DFT results

Hg2Zn3S4Se (R3m) was studied in DFT (PBEsol), where its stiffness matrix element C33 equals 124.8 GPa, its stiffness matrix element C44 equals 20.46 GPa, its Hill-averaged Poisson ratio equals 0.342, its polycrystalline longitudinal sound velocity equals 4.025 km/s, its transverse elastic wave velocity in the polycrystal equals 1.972 km/s and its θD from the mean sound velocity equals 234.6 K.
Within r2SCAN meta-GGA, Ga_Si in C54-TiSi2 (25% Ga) is found to have a mean density of states in a window of roughly ±0.4 eV centred on EF of 0.473 states/eV per atom.
The (100) facet of GaBP2 (P-4m2) (5.3 Å film) was studied in r²SCAN+rVV10, where its work function equals 5.41 eV.
The (111) facet of Ni (8.0 Å film) was studied in DFT (PBEsol), where its work function equals 5.22 eV. When the (111) surface of Ni (Fm-3m) is measured, the work function is 5.2 eV ((111) face).
Within r2SCAN meta-GGA, V_N^{×} in TiMoN2 (P-6m2) (36-atom cell, from the pure elements) (remark: doubtful: it includes the strain energy of another functional's geometry) is found to have a formation energy E_f of 3.66 eV.
Ta2VC3 (Immm) was studied in DFT-LDA, where its cell volume per atom equals 10.1 Å³/atom.
ordered Hf0.5Ti0.5Ge (Amm2) was studied in DFT (PBEsol), where its cell volume per atom equals 17.0 Å³/atom.
Within PET-MAD-S 1.6 (machine-learned potential), ordered Ta0.5Nb0.5Ga3 (C2/m) (remark: without LO-TO splitting) is found to have a top zone-centre optical mode of 244 cm-1.
Within DFT (PBE), ordered FeSe0.5Te0.5 (P-6m2) is found to have a mean density of states in a window of roughly ±0.2 eV centred on EF of 1.026 states/eV per atom, a mean Fermi velocity ⟨vF⟩ of 2.859 10⁵ m/s, a spin polarization around the Fermi energy of -48.82 % and a largest on-site spin moment of 2.361 μ_B.
Within MACE-MPA-0+D3(BJ) (machine-learned potential), ZnN2O6 (Pa-3) is found to have a formation energy from the elements of -0.77 eV atom⁻¹. In the lab, ZnN2O6 (Pa-3) shows a formation enthalpy of -483.7 kJ/mol (298 K).
Within DFT (PBE), Li5Zn (P-62m) is found to have a Drude ħω_p (c-axis component) of 6.388 eV, a direction-averaged ρλ of 11.13 10⁻¹⁶ Ω m², a (ρλ)_ab of 12.15 10⁻¹⁶ Ω m², a (ρλ)_c of 9.528 10⁻¹⁶ Ω m², a Hill-averaged Poisson ratio of 0.309 and a polycrystalline longitudinal sound velocity of 4.451 km/s.
The (0001) facet of Mg3Sn (P6_3/mmc) (12.9 Å film) was studied in DFT-LDA (remark: doubtful: it includes the strain energy of another functional's geometry), where its specific surface energy equals 0.59 J m⁻².